MACE-MPA-0 (machine-learned potential) predicts that Co₃MnRh₂Ti₆ [I4mm, tetragonal] has a formation energy per atom of -0.52 eV per atom.
MACE-MPA-0 (machine-learned potential) predicts that MoRu₃ [I4/mmm, tetragonal] has a formation energy per atom of 0.04 eV per atom.
BEEF-vdW predicts that Al₂BaHg₂Mg [P3̄m1, trigonal] has a formation energy per atom of -0.13 eV per atom.
DFT (PBEsol) predicts that Pt₅RhY₂Zr₄ [I4/mmm, tetragonal] has a formation energy per atom of -0.98 eV per atom.